DFT results

With rev-vdW-DF2, we obtain for the band of the C-C stretch of CH bonded to two C and Hf (mixed with the bend of CH bonded to two C and Hf; the higher in wavenumber of 2 such; 4 modes per cell) at the reacting site before the step O-Hf(C5H5)2Cl* + H2O → O-Hf(C5H5)2(OH)* + HCl (earlier: HfCp2Cl2 binds at O-H and loses Cl as HCl) on α-cristobalite SiO2(101) with 4.9 single silanols per nm² (1.6 nm² cell) (remark: not checked against measurements) an infrared intensity I⊥ (per cell, field perpendicular to the surface plane) of 1.1 km/mol.